{"formula": "Te", "sg": "C2/m", "xc": "DFT-PBEsol", "minimum distance from Te to any other atom [Å]": 3.099}